Calculations on a C self-interstitial in HfZr2C2 (No. 15) with DFT-r2SCAN yield a binding energy of one added C atom of 2.45 eV, a volume that one added C atom takes up of 0.1 Å³ and a change of the cell's net moment with one C atom added of 0.00 μB.

Calculations on C in an interstitial position in Zr5O2N5 (No. 12) with DFT-r2SCAN yield a binding energy of one added C atom of -2.39 eV, a volume that one added C atom takes up of 1.4 Å³ and a change of the cell's net moment with one C atom added of 0.00 μB.

With DFT-r2SCAN, we obtain for C in an interstitial position in TaRu7 (No. 187) a binding energy of one added C atom of -0.47 eV, a volume that one added C atom takes up of 7.3 Å³ and a change of the cell's net moment with one C atom added of 0.00 μB.

With DFT-r2SCAN, we obtain for C in an interstitial position in Sc2NiAl8 (No. 123) a binding energy of one added C atom of -0.93 eV, a volume that one added C atom takes up of 7.3 Å³ and a change of the cell's net moment with one C atom added of 0.00 μB.

Calculations on C in an interstitial position in Hf3GeN (No. 63) with DFT-r2SCAN yield a binding energy of one added C atom of -0.98 eV, a volume that one added C atom takes up of 8.1 Å³ and a change of the cell's net moment with one C atom added of 0.00 μB.

Calculations on C in an interstitial position in LiTaO2 (No. 194) with DFT-r2SCAN yield a binding energy of one added C atom of -5.00 eV, a volume that one added C atom takes up of 15.0 Å³ and a change of the cell's net moment with one C atom added of 0.00 μB.

With DFT-r2SCAN, we obtain for C in an interstitial position in Zr5O2N (No. 15) a binding energy of one added C atom of 1.36 eV, a volume that one added C atom takes up of 3.2 Å³ and a change of the cell's net moment with one C atom added of 0.00 μB.

With DFT-r2SCAN, we obtain for C in an interstitial position in WC-type vanadium mononitride a binding energy of one added C atom of -5.91 eV, a volume that one added C atom takes up of 10.3 Å³ and a change of the cell's net moment with one C atom added of 0.00 μB.

Calculations on C in an interstitial position in gamma-Ni31Si12 with DFT-PBEsol yield a binding energy of one added C atom of -1.57 eV, a volume that one added C atom takes up of 7.6 Å³ and a change of the cell's net moment with one C atom added of 0.00 μB.

Calculations on a C self-interstitial in TaNbC (No. 156) with DFT-r2SCAN yield a binding energy of one added C atom of 0.42 eV, a volume that one added C atom takes up of 3.5 Å³ and a change of the cell's net moment with one C atom added of 0.00 μB.

Calculations on interstitial C in Sc3TiN4 (Cmmm) with DFT-r2SCAN yield a binding energy of one added C atom of -4.30 eV, a volume that one added C atom takes up of 11.6 Å³ and a change of the cell's net moment with one C atom added of 0.00 μB.

Calculations on interstitial C in Ni2B (I4/mcm) with DFT-r2SCAN yield a binding energy of one added C atom of -2.49 eV, a volume that one added C atom takes up of 10.4 Å³ and a change of the cell's net moment with one C atom added of 0.00 μB.

With DFT-r2SCAN, we obtain for C in an interstitial position in TaW (No. 65) a binding energy of one added C atom of 0.18 eV, a volume that one added C atom takes up of 7.9 Å³ and a change of the cell's net moment with one C atom added of 0.00 μB.

With DFT-r2SCAN, we obtain for C in an interstitial position in Cu7Ag (No. 47) a binding energy of one added C atom of -2.48 eV, a volume that one added C atom takes up of 8.9 Å³ and a change of the cell's net moment with one C atom added of 0.00 μB.

With r2SCAN+rVV10, we obtain for C in an interstitial position in CdBeTe2 (No. 33) a binding energy of one added C atom of -4.60 eV, a volume that one added C atom takes up of 19.0 Å³ and a change of the cell's net moment with one C atom added of 0.00 μB.

Calculations on C in an interstitial position in Mg3CdTe4 (No. 115) with r2SCAN+rVV10 yield a binding energy of one added C atom of -5.09 eV, a volume that one added C atom takes up of 13.7 Å³ and a change of the cell's net moment with one C atom added of 2 μB.